DFT results

Rh(CH2CHCH2)3* on CH2CHCH2-precovered Rh(211), 2.2 CH2CHCH2 nm⁻², 1.78 nm² surface supercell by rev-vdW-DF2 → shortest bond from adsorbate Rh to surface Rh 2.65 Å, shortest bond from adsorbate C to surface Rh 2.11 Å, shortest bond from adsorbate H to surface Rh 1.94 Å, longest Rh-C bond length within the adsorbate 2.15 Å, longest C-C bond length within the adsorbate 1.47 Å